Q: What does harmonic transition-state theory on r²SCAN+rVV10//rev-vdW-DF2 give for H loss from adsorbed CH3CH2I to give CH3CHI* and H* on Mo(110) after preadsorption of 2.3 C5H5 per nm² (1.75 nm² surface supercell) (remark: the same calculation in rev-vdW-DF2 missed its lab check on clean surfaces' barriers; any barrier to entering the layer is left out; only an estimate, as no saddle converged; may be too fast, as any rise to the separated fragments isn't counted; a reactant or product has no intact minimum; further bonds break past the saddle)?
A: The log10 of the reaction probability per collision from the gas (300 °C, if the layer doesn't block it) is 0.0.

Task: estimate the harmonic transition-state theory on r²SCAN+rVV10//rev-vdW-DF2 result for the reaction HCOOH* → COOH* + H* on Rh(111) precovered with 1.9 acac per nm² (1.57 nm² cell, acac: acetylacetonate) (remark: the same calculation in rev-vdW-DF2 missed its lab check on clean surfaces' barriers; any barrier to entering the layer is left out; the slab's lower magnetic state isn't used).
Answer: log10 of the reaction probability per collision from the gas (300 °C, if the layer doesn't block it) 0.0

Task: estimate the harmonic transition-state theory on optB88-vdW//rev-vdW-DF2 result for the reaction HCOOH* → COOH* + H* on Ru(0001) precovered with 4.9 C2H5 per nm² (1.02 nm² cell) (remark: the same calculation in rev-vdW-DF2 missed its lab check on clean surfaces' barriers; the layer has a lower arrangement that the search missed; the search may have missed a lower arrangement of the layer; the barrier may be far too high, as the top wasn't joined to the reactant; any barrier to entering the layer is left out; no saddle, as the path falls straight to the products).
Answer: log10 of the reaction probability per collision from the gas (300 °C, if the layer doesn't block it) -0.5

Task: estimate the harmonic transition-state theory on rev-vdW-DF2 result for the reaction HI* → H* + I* on Ir(111) precovered with 2.5 Me-amd per nm² (1.61 nm² cell, Me-amd: N,N'-dimethylacetamidinate) (remark: this method missed its lab check on clean surfaces' barriers; any barrier to entering the layer is left out; the saddle is mainly another motion than the bond's breaking).
Answer: log10 of the reaction probability per collision from the gas (300 °C, if the layer doesn't block it) 0.0